First-principles data

Within r2SCAN+rVV10, the reaction SbH3(g) → SbH2* + H* (dissociative adsorption) at neighbouring atoms of two dimers in one row (bare Si and bare Si) on clean silicon (001) surface with a 2×1 reconstruction (A = 2.36 nm² per surface cell) (remark: a state with two lone dangling bonds may have a lower, spin-polarized form) is found to have a length of the new Sb-Si bond in the product of 2.59 Å and a length of the new H-Si bond in the product of 1.49 Å.